DFT results

| Formula | System | Method | Remark | D_0 [eV] |
|---|---|---|---|---|
| the gas-phase dissociation WOCl4(C2H4) → WOCl4 + C2H4 | - | B2GP-PLYP-D3(BJ)//ωB97X-D3(BJ) | not checked against measurements | 0.34 |
| the gas-phase dissociation HfMeF2 → HfMeF + F | - | r²SCAN-D4//ωB97X-D3(BJ) | not checked against measurements; the spin-orbit correction may lower a closed shell slightly too much | 7.02 |
| the gas-phase dissociation SiMe3(NEtMe) → SiMe2(NEtMe) + CH3 | - | ωB97M-V//ωB97X-D3(BJ) | not checked against measurements | 3.94 |
| the gas-phase dissociation ZrH2F → ZrHF + H | - | CCSD(T)//ωB97X-D3(BJ) | not checked against measurements | 3.20 |
| the gas-phase dissociation Ru(C6H6)(chd) → Ru(C6H6) + chd | chd: 1,3-cyclohexadiene | PBE0-D3(BJ)//ωB97X-D3(BJ) | not checked against measurements | 3.51 |
| reaction B(CF$_3$)Cl$_2$(g) → B(CF$_3$)Cl(g) + Cl(g) | - | B2GP-PLYP-D3(BJ)//ωB97X-D3(BJ) | not checked against measurements | 5.17 |
| reaction HfFCl$_3$(g) → HfFCl$_2$(g) + Cl(g) | - | ωB97M-V//ωB97X-D3(BJ) | not checked against measurements | 5.26 |
| reaction CuHCl(g) → CuCl(g) + H(g) | - | PBE0-D3(BJ)//ωB97X-D3(BJ) | not checked against measurements; the double hybrid and the other functionals disagree | 1.48 |